DFT results

1. MgCrZn4 (space group P6_3mc): PBE net moment 0.64 μB per atom
2. CdZn4S3Se2 (space group R3m): r2SCAN+rVV10 calculated band gap 1.82 eV
3. ordered Ge0.75Si0.25 (space group P6_3mc), -1.6% biaxial strain parallel to (0001): MACE-MPA-0 (machine-learned potential) energy relative to the unstrained cell 6.399 meV/atom, mean in-plane stress, positive in tension -2.922 GPa
4. Cr4Bi2O9F2 (space group C2/m): r2SCAN largest spin moment on one atom 2.620 μB
5. Li3AsO4 (space group I4/mmm), lattice fixed to that of Li3TaO4: HSE06 calculated smallest direct gap 3.405 eV
6. ordered Ta0.5Nb0.5C (space group P-6): PBEsol energy of formation -0.11 eV per atom
7. Cd2TiSnO6 (space group R3): HSE06 calculated band gap 3.75 eV
8. AgInCl4 (space group C2/m), +1.5% biaxial strain in the (100) plane, other dimensions held: LDA calculated smallest direct gap 1.580 eV
9. SiGa (space group F-43m): r2SCAN density of states within about 0.2 eV of the Fermi level 0.560 states/eV per atom, mean Fermi velocity 7.994 10⁵ m/s
10. ZrSiC2 (space group R3m): LDA (VWN) mean electron mass 0.49 electron masses
11. Mg4TiSiO8 (space group P3m1): PBEsol density 3.282 g/cm³, mean distance to the nearest neighbour 1.821 Å, lattice constant a 5.976 Å, lattice constant c 4.926 Å, mean distance from the Ti site to its 4 nearest neighbours 1.819 Å
12. Ga2Al2N3As (space group Cm), -1.5% uniaxial strain parallel to [001]: PET-OMAD-S (machine-learned potential) volume 13.3 Å³ per atom
13. IrCo (space group R-3m), +1.2% uniaxial strain parallel to [0001]: PBEsol mean transverse strain -0.193 %
14. Al3B5P8 (space group P3m1): r2SCAN+D3(BJ) density of states within about 0.4 eV of the Fermi level 0.188 states/eV per atom
15. Li7TaO6 (space group R3), -0.5% uniaxial strain parallel to [0001]: vdW-DF2 calculated band gap 4.53 eV
16. Sn2GeTe3 (space group P-3m1), +1% biaxial strain parallel to (11-20): PBEsol mean in-plane stress, positive in tension 0.927 GPa
17. ordered Sn0.2Si0.3Ge0.5 (space group I-4m2): MACE-MPA-0 (machine-learned potential) elastic constant C44 31.11 GPa, Poisson's ratio (Hill average) 0.314, Vickers hardness (empirical estimate) 3.938 GPa, longitudinal speed of sound in a polycrystal 4.530 km/s, transverse speed of sound in a polycrystal 2.361 km/s, elastic Debye temperature 271.5 K
18. Ga3P2N, freestanding sheet: HSE03 ionization potential 5.21 eV
19. half-Heusler TiNiSn: PBEsol density 7.402 g/cm³, mean distance to the nearest neighbour 2.541 Å, lattice constant a 5.869 Å, mean distance from the Ti site to its 4 nearest neighbours 2.541 Å [lab value: density = 7.14 g/cm³ (AgAsMg type, powder, X-ray density), a = 5.93 Å (half-Heusler, MgAgAs type)]
20. Ca2In2O5 (space group Ima2): PBEsol volume 14.0 Å³ per atom
21. MgSnO2 (space group P4mm): LDA+U (remark: doubtful) hole mass (harmonic mean over directions) 1.694 m_e
22. α-SnO (space group P4/nmm), +1% biaxial strain parallel to (001): PBE+D3(BJ) (remark: without LO-TO splitting) top optical phonon 433 cm⁻¹
23. K2CaC2O6 (space group R-3m), -3% biaxial strain in the (10-10) plane, other dimensions held: PBEsol energy relative to the unstrained cell 11.04 meV/atom, mean in-plane stress, positive in tension -4.241 GPa
24. GeSi2N4 (space group Pm), +0.5% uniaxial strain parallel to [010]: GFN1-xTB (tight binding) volume 11.8 Å³ per atom
25. HfZr2NbN4 (space group Cmmm): PBEsol calculated band gap 0.00 eV
26. Hf2SnGeO8 (space group Cmmm), -0.75% biaxial strain in the (010) plane: r2SCAN hole mass (harmonic mean over directions) 1.732 m_e
27. ordered Ge0.125Si0.875 (space group R3m), -4.5% equibiaxial strain in (0001), other strain components zero: GFN1-xTB (tight binding) energy relative to the unstrained cell 66.21 meV/atom, mean in-plane stress, positive in tension -11.84 GPa
28. B2 LiAu, +2% biaxial strain parallel to (111): PW91 volume 15.9 Å³ per atom
29. TiNb7 (space group P2/m), lattice fixed to that of TiMo7: r2SCAN mean distance to the nearest neighbour 2.705 Å, mean distance from the Nb site to its 8 nearest neighbours 2.732 Å
30. NaBiS2 (space group Fdd2): PBE volume 24.5 Å³ per atom
31. Ru4CuAl5 (space group P-6m2): MACE-MPA-0 (machine-learned potential) lowest optical phonon at the zone centre (negative if imaginary) 53.93 cm⁻¹
32. LiSbTi2S6 (space group R3), +1.5% uniaxial deformation along [0001], cell otherwise fixed: PBE energy relative to the unstrained cell 0.953 meV/atom, uniaxial stress, positive in tension 1.063 GPa